DFT results

| Compound | Case | Theory | Remark | Result |
|---|---|---|---|---|
| gas-phase reaction Al(dmap)I2 → AlI2 + dmap | dmap: 1-dimethylamino-2-propoxide | RPBE//PBE0-D3(BJ) | not checked against measurements | reaction enthalpy ΔrH at T = 298 K 433.3 kJ/mol |
| dissociative electron capture by gaseous NFCl2 to give NFCl + Cl⁻ | - | B2GP-PLYP-D3(BJ)//ωB97X-D3(BJ) | not checked against measurements | thermochemical reaction threshold ΔE(0 K) -2.12 eV |
| amorphous silicon nitride with 20 at.% incorporated H (SiN:H, simulated as Si44N62H26) | reaction Si-H + H2 → Si-H + H2 of one molecule with one Si-H bond, at one 1.48 Å Si–H bond selected for a low transition-state energy, attacked Si coordinated by 1 H and 3 N, leaving H by 1 Si | transition-state theory on r²SCAN+rVV10 | not checked against measurements; the glass is a bond-switching model; other bonds change too; no tunnelling or back reaction | common logarithm of the preexponential factor A in s⁻¹ (T = 25 °C, zero-point contribution included) 9.4; base-10 logarithm of the unimolecular rate constant in s⁻¹ for reaction of the pre-reactive complex at 400 °C -4.5; log10 per-bond rate (s⁻¹, equilibrated with 1 bar of gas, 400 °C) -6.9; common logarithm of the preexponential factor A in s⁻¹ (T = 400 °C, zero-point contribution included) 9.4; base-10 logarithm of the unimolecular rate constant in s⁻¹ for reaction of the pre-reactive complex at 900 °C 1.2; log10 per-bond rate (s⁻¹, equilibrated with 1 bar of gas, 900 °C) -1.2 |
| SiH2(NEt2)2 adsorbed on bare Si(100), with buckled dimers (p(2×2)) | coverage 0.42 per nm², reacted: split into SiC4H12N (on Si) and C4H10N (on Si), 1 Si-N bond opened | r²SCAN+rVV10 | this method missed its lab check; other products may be lower | energy change on reactive adsorption of the gas-phase molecule (negative if exothermic) -3.21 eV |